Within PBEsol, the band of the symmetric N-C stretch of CH3 bonded to N (one mode per cell) at the reacting site before the step O-H* + (O)2Hf(C5H5)(NMe2)* → (O)3Hf(C5H5)* + HNMe2 (earlier: HfCp(NMe2)3 binds at O-H and loses NMe2 as HNMe2, then the grafted group loses NMe2 as HNMe2 to another O-H) on amorphous SiO₂ surface with 4.1 OH groups per nm² (1.5 nm² surface cell) (remark: not checked against measurements; one small patch, and a learned potential made the glass) is found to have an infrared intensity (per cell, field normal to the surface) of 13 km/mol.

An O vacancy neighboring H in an interstitial position (V_O–Hᵢ) in wurtzite beryllia (charge -1, atom: Be with 1 H at 1.36 Å and 3 O at 1.70 to 1.81 Å, 1.4 Å from the defect) was studied in r2SCAN ΔSCF (remark: such values missed their lab check, which had only other elements; functionals differ on Be's initial-state shifts), where its initial-state part of the Be 1s shift (relative to the perfect crystal) equals -0.55 eV and its final-state (screening) part of the Be 1s shift (relative to the perfect crystal) equals -0.86 eV.